{"compound": "Bi₂FeAlO₆", "space_group": "R3", "method": "r2SCAN meta-GGA", "remark": "not the ground state", "formation energy [eV atom⁻¹]": -1.9}
{"compound": "Zr₃GeO₈", "space_group": "Amm2", "method": "DFT (PBEsol)", "formation energy [eV atom⁻¹]": -3.0}